Pd$_{2}$KCsF$_{6}$ in No. 225
functional: r²SCAN+rVV10
density: 5.22 g/cm³
energy above competing phases: 4 meV/atom
cohesive energy: 3.75 eV/atom

BiPb$_{2}$AgSe$_{4}$ in No. 65
functional: r²SCAN+rVV10
density: 8.11 g/cm³
energy above competing phases: 33 meV/atom
cohesive energy: 3.31 eV/atom
states at Fermi level: 0.01 per eV per atom

LiCo2F6 in C2/c
functional: r²SCAN+U
density: 4.23 g/cm³
energy above competing phases: 21 meV/atom

iron trisulfide (FeS$_{3}$) in No. 204
functional: PBE
density: 4.07 g/cm³
energy above competing phases: 196 meV/atom
cohesive energy: 3.73 eV/atom
states at Fermi level: 0.69 per eV per atom